Task: estimate the r2SCANh result for NS2 (P42nm, tetragonal) (at 2 GPa).
Answer: calculated minimum direct band gap 2.129 eV